DFT results

| crystal | symmetry | functional | remark | energy of mixing from Co and Pd in the P63/mmc structure [meV/atom] |
|---|---|---|---|---|
| orthorhombic CoPd | Pmma, orthorhombic | r2SCAN-L | doubtful: it includes the strain energy of another functional's geometry | 61.23 |